With DFT-PBE, we obtain for Al5InAs2P4 (space group No. 1) (remark: doubtful: it includes the strain energy of another functional's geometry) a mixing energy relative to Al5InP6 and Al5InAs6 in the Cm structure of 3.861 meV/atom.